{"formula": "SiH₂Cl on tetragonal MoSi₂(112), Si-terminated, precovered with CO (9.7 nm⁻²)", "case": "surface cell area 1.24 nm²", "xc": "rev-vdW-DF2", "remark": "the surface itself rearranges; the layer rearranges into a lower form than its reference; an adsorbed state may be short-lived; the layer has a lower arrangement that the search missed; may include a further rebuilding of the surface", "shortest bond from adsorbate Si to surface Si [Å]": 2.38, "Si-H bond length within the adsorbate [Å]": 1.49, "Si-Cl bond length within the adsorbate [Å]": 2.10}
{"formula": "SiH₂Cl on TaSi₂(101̄2) with Si termination and an Br precoverage of 7.9 per nm²", "case": "surface cell area 1.53 nm²", "xc": "rev-vdW-DF2", "remark": "the surface itself rearranges; the layer rearranges into a higher form than its reference, and a lower one may exist; an adsorbed state may be short-lived; the layer has a lower arrangement that the search missed; may include a further rebuilding of the surface", "shortest bond from adsorbate Si to surface Si [Å]": 2.40, "longest Si-H bond length within the adsorbate [Å]": 1.49, "Si-Cl bond length within the adsorbate [Å]": 2.08}
{"formula": "SiH₃SiH₂SiH₂ on NbSi₂(101̄2) with Si termination and an F precoverage of 16.3 per nm²", "case": "surface cell area 1.53 nm²", "xc": "rev-vdW-DF2", "remark": "the surface itself rearranges; the layer has a lower arrangement that the search missed; may include a further rebuilding of the surface", "shortest bond from adsorbate Si to surface Si [Å]": 2.41, "longest Si-H bond length within the adsorbate [Å]": 1.50, "Si-Si bond length within the adsorbate [Å]": 2.35}
{"formula": "SiH₃SiHSiH₃ adsorbed on silicon-terminated CoSi₂(111) with a precoverage of 3.4 ethylcyclopentadienyl per nm²", "case": "surface cell area 1.49 nm²", "xc": "rev-vdW-DF2", "remark": "an adsorbate has partly split; the layer has a lower arrangement that the search missed", "shortest bond from adsorbate Si to surface Si [Å]": 2.33, "shortest bond from adsorbate Si to surface Co [Å]": 2.25, "shortest bond from adsorbate H to surface Co [Å]": 1.51, "longest Si-H bond length within the adsorbate [Å]": 1.89, "longest Si-Si bond length within the adsorbate [Å]": 2.69}
{"formula": "SiHCl2 adsorbed on Ni/Si-terminated NiSi(111) precovered with 1.9 dmap per nm²", "case": "1.54 nm² cell, dmap: 1-dimethylamino-2-propoxide", "xc": "rev-vdW-DF2", "remark": "the layer has a lower arrangement that the search missed", "shortest bond from adsorbate Si to surface Si [Å]": 2.34, "longest Cl-Si bond length within the adsorbate [Å]": 2.12, "Si-H bond length within the adsorbate [Å]": 1.49}